Calculated properties

According to r2SCAN, Hᵢ in orthorhombic thulium palladium arsenide (TmPdAs) (Pnma, #62) (remark: 4f moments left out) has a change in total magnetization of the cell upon insertion of one H atom of 0.00 Bohr magnetons.
According to optB86b-vdW, rhombohedral magnesium aluminum selenide (MgAl₂Se₄) (R3̄m, #166) has a volumetric mass density of 3.86 g/cc and a ΔE vs. competing phases of 29 meV/atom.
According to PBEsol, the monoclinic alumina(010) surface (C2/c, #15) has a surface energy σ of 1.49 J/m2. As measured, Al2O3 (phase not stated) has a mean surface energy of 0.9 J/m².
At the r2SCAN level, CaYSc4O8 (P21/m) shows a volumetric mass density of 4.42 g/cc, an E_coh of 6.87 eV/atom and an electronic density of states at the Fermi level N(E_F) of 0.157 per eV per atom.
At the r2SCAN level, monoclinic Mn₂O₁₂Rb₅ (P2₁/m, #11) shows an atomic volume of 20.8 Å^3/atom.
At the r2SCAN level, WNiPd (Pmmn) (remark: with spin-orbit coupling) shows a ΔE vs. competing phases of 67 meV/atom.
According to r2SCAN, tetragonal lanthanum aluminum telluride (LaAl₃Te₆) (I422, #97) has an incompressibility of 26 GPa.
According to DD-RSH-CAM with spin-orbit coupling, Pb5Hf4ZrO15 (R3m) has a theoretical energy gap of 4.46 eV.
According to r2SCAN, CuZr16CN14 (P3m1) (no spin) has a heat of formation of -1.70 eV/atom.
According to r²SCAN+rVV10, orthorhombic Cs₂PdAu₂ intermetallic (Immm, #71) has a theoretical energy gap of 0.00 eV.
At the r2SCAN level, the rhombohedral NSY₂(101̄4) surface (R3̄m, #166) shows a work function of 2.03 eV.
According to r²SCAN, with faces that a learned potential relaxed and DFT didn't, Cs3V13O28F12 (I-43m) has a formation energy of a 5 nm nanoparticle from MLIP-relaxed slabs (no DFT relaxation) of -2.640 eV/atom.
At the r2SCAN level, triclinic lead lutetium yttrium oxide (PbLu₅Y₆O₁₈) (P1, #1) shows a magnetic moment of 0.00 Bohr magnetons per atom.
According to r²SCAN+U, the (0001) face of trigonal magnesium nickel tantalum oxide (Mg₂Ni₂Ta₂O₉) (P3c1, #158) has a surface energy σ of 1.24 J/m2.
At the r²SCAN+rVV10 level, orthorhombic ClLaTe (Pnma, #62) shows an atomic volume of 28.2 Å^3/atom.
According to r²SCAN+D4, As2Te3 (P21/c) (elements: metals) has a minimum anti-site pair energy of 0.50 eV.